{"formula": "titanium molybdenum carbide (Ti₂MoC₃)", "sg": "Pnma, orthorhombic", "case": "Hf_Ti center (site 1 of 2), 1 in 16", "xc": "DFT-r2SCAN", "average DOS within approximately ±0.4 eV of the Fermi level [states/eV per atom]": 0.316}
{"formula": "Pb2 S2 Se1 Sn1(101̄0)", "sg": "P3̄m1, trigonal", "case": "10.9 Å film", "xc": "HISS", "theoretical Eg [eV]": 1.27}
{"formula": "ordered In₀.₅Ga₀.₅S₀.₁₂₅Se₀.₈₇₅", "sg": "Cm, monoclinic", "case": "S_In⁰ center (site 3 of 4), 48-atom cell", "xc": "r²SCAN+rVV10", "theoretical maximum gap around the Fermi energy [eV]": 0.814, "theoretical E_gap (HOMO-LUMO) [eV]": 0.000}
{"formula": "ordered Cd₀.₂Hg₀.₆Zn₀.₂Te", "sg": "R3m, rhombohedral", "case": "Bi_Te center (site 4 of 5), 1 in 20", "xc": "PET-OMat-S (machine-learned potential)", "substitutional energy [eV]": 1.50}
{"formula": "Ba-Ir-Cu compound BaIrCu", "sg": "C2/m, monoclinic", "xc": "PET-OMat-S (machine-learned potential)", "softest optical mode frequency at q = 0 (negative if unstable) [cm-1]": 58.82}
{"formula": "La-In-Ga compound La₃In₂Ga₂", "sg": "C2/m, monoclinic", "case": "(010) facet, 10.4 Å film", "xc": "BEEF-vdW", "remark": "doubtful: it includes the strain energy of another functional's geometry", "γ_surf [J/m^2]": 0.92}
{"formula": "ordered MgZn₀.₅Cd₁.₅Hf", "sg": "Fmmm, orthorhombic", "xc": "DFT-PBEsol", "average DOS within approximately ±0.4 eV of the Fermi level [states/eV per atom]": 0.434, "ΔE_mix vs. P4/mmm MgHfZn₂ and P4/mmm MgHfCd₂ [meV per atom]": 21.47}
{"formula": "AgCuAlGaSe4", "sg": "Pm", "xc": "TASK", "directionally averaged hole effective mass (harmonic mean) [m_e]": 0.490}
{"formula": "C1 Ge2 Si3 Sn2", "sg": "Pm, monoclinic", "xc": "DFT-HSE06", "remark": "doubtful: it includes the strain energy of another functional's geometry", "ΔHf [eV per atom]": 0.34}
{"formula": "BaCaB4F16", "sg": "C2/m", "xc": "DFT-HSE06", "theoretical Eg [eV]": 10.37}
{"formula": "Zr5ZnSn3", "sg": "P63/mcm", "case": "In substituting for Zn, 1 in 4", "xc": "DFT-r2SCAN", "a-axis lattice constant [angstrom]": 8.702, "unit-cell parameter c [angstrom]": 5.913, "average nearest-neighbor distance at the 8-coordinate dopant site [angstrom]": 2.872, "ΔV/V (per-atom volumes) [%]": 1.024}
{"formula": "WMo3Cu2Al10", "sg": "Cmmm", "case": "neutral W-on-Mo antisite (next to 12 Al), 32-atom cell, from the pure elements", "xc": "vdW-DF3-opt2", "remark": "doubtful: it includes the strain energy of another functional's geometry", "ΔEf [eV]": 0.53}
{"formula": "Au1 Br4 Cl2 Cu1 K1 Rb1", "sg": "I4̄m2, tetragonal", "xc": "DFT-HSE06", "volume per atom [Å³ per atom]": 31.3}
{"formula": "titanium vanadium molybdenum carbide (Ti₂VMoC₄)", "sg": "R3m, rhombohedral", "case": "(112̄0) facet, 6.0 Å film", "xc": "r²SCAN+SOC", "remark": "doubtful: it includes the strain energy of another functional's geometry", "γ_surf [J/m^2]": 3.18}
{"formula": "ordered In₀.₅Ga₀.₅Te", "case": "Zn_In center in a sheet, 1 in 9", "xc": "DFT-HSE06", "remark": "doubtful: it includes the strain energy of another functional's geometry", "substitutional energy [eV]": 0.83}
{"formula": "Co-Au compound Co₈Au", "sg": "I4/mmm, tetragonal", "xc": "DFT-PBEsol", "bulk modulus B0 [GPa]": 227}
{"formula": "ordered Y₃Sc₀.₅Al₀.₅N₄", "sg": "P2/m, monoclinic", "case": "V_N⁰ center (site 4 of 4), 32-atom cell, from the pure elements", "xc": "DFT-HSE06", "remark": "doubtful: it includes the strain energy of another functional's geometry", "ΔEf [eV]": 3.69}
{"formula": "Ti-Au-Al compound Ti₃AuAl₂", "sg": "P4/mmm, tetragonal", "case": "(110) facet, 8.0 Å film", "xc": "DFT-r2SCAN", "γ_surf [J/m^2]": 1.80}
{"formula": "Ca-Ir-Ga compound CaIrGa₄", "sg": "Pmma, orthorhombic", "case": "(001) facet, 20.7 Å film", "xc": "DFT-r2SCAN", "mean nearest-neighbour distance [angstrom]": 2.608, "extent of the slab's atomic coordinates along the surface normal [angstrom]": 19.05, "smallest interatomic separation [angstrom]": 2.375}
{"formula": "ordered Mg₀.₅Hg₀.₅Te(110)", "sg": "I4̄2d, tetragonal", "case": "9.1 Å film", "xc": "HISS", "E_vac − E_CBM [eV]": 3.61}
{"formula": "rock-salt indium nitride", "sg": "Fm3̄m, cubic", "case": "Ga_In center, 1 in 16", "xc": "DFT-HSE06", "substitutional energy [eV]": -0.19}
{"formula": "titanium sulfide (Ti₃S)", "sg": "Cmcm, orthorhombic", "case": "(010) facet, 9.2 Å film", "xc": "DFT-r2SCAN", "average DOS within approximately ±0.2 eV of the Fermi level [states/eV per atom]": 0.971}
{"formula": "Mg2Cd3S3Se2", "sg": "R3m", "xc": "DFT-PBEsol", "elastic constant C13 [GPa]": 38.84, "elastic constant C33 [GPa]": 89.04, "elastic constant C44 [GPa]": 14.34, "Poisson's ratio νH in the Hill approximation": 0.363, "longitudinal sound velocity vl (polycrystalline) [km s⁻¹]": 4.280, "transverse wave speed cT in a polycrystalline solid [km s⁻¹]": 1.982}
{"formula": "Nb12TaMo3", "sg": "Amm2", "xc": "PET-OMAD-S (machine-learned potential)", "ΔHf [eV per atom]": -0.04}
{"formula": "RbAg3CdC6N6", "sg": "P312", "case": "neutral C vacancy, 34-atom cell", "xc": "DFT-HSE06", "theoretical maximum gap around the Fermi energy [eV]": 2.991, "theoretical E_gap (HOMO-LUMO) [eV]": 2.991, "net spin magnetic moment per cell [Bohr magnetons]": 2, "highest spin moment of any atom [Bohr magnetons]": 1.251}
{"formula": "cinnabar (HgS)", "sg": "P3221", "case": "Ge substituting for S, 1 in 12", "xc": "HSE06+D3(BJ)", "theoretical E_gap (HOMO-LUMO) [eV]": 0.850}
{"formula": "Co-Pd-Ni compound Co₃PdNi₃", "sg": "R3, rhombohedral", "case": "Pd_Co⁰ center, 28-atom cell, from the pure elements", "xc": "DFT-PBEsol", "ΔEf [eV]": 0.17}
{"formula": "titanium bismuth aluminum oxide (TiBiAl₂O₆)", "sg": "R3, rhombohedral", "case": "Zr_Ti center, 1 in 4", "xc": "vdW-DF2", "average DOS within approximately ±0.4 eV of the Fermi level [states/eV per atom]": 0.242, "spin polarisation near the Fermi level [%]": 88.67, "net spin magnetic moment per cell [Bohr magnetons]": 3.999, "highest spin moment of any atom [Bohr magnetons]": 1.131}
{"formula": "hafnium niobium nitride (HfNbN₂)", "sg": "Pbcm, orthorhombic", "case": "(100) facet, 12.2 Å film", "xc": "DFT-HSE06", "theoretical Eg [eV]": 0.00}
{"formula": "ordered ZnS₀.₅Se₀.₂₅Te₀.₂₅", "sg": "P3m1, trigonal", "case": "Br_Te center (site 1 of 2), 1 in 8", "xc": "DFT-PBEsol", "theoretical maximum gap around the Fermi energy [eV]": 0.208, "theoretical E_gap (HOMO-LUMO) [eV]": 0.000}
{"formula": "Ta-Nb-Mn compound Ta₂Nb₂Mn", "sg": "I4/mmm, tetragonal", "case": "(101) facet, 12.4 Å film", "xc": "DFT-PBEsol", "vacuum work function [eV]": 3.54}
{"formula": "lanthanum yttrium tantalum oxide (LaY₅Ta₂O₁₄)", "sg": "P1, triclinic", "case": "close pair", "xc": "r²SCAN+SOC", "remark": "doubtful: it includes the strain energy of another functional's geometry", "energy of the pair relative to the two isolated defects [eV]": 0.633}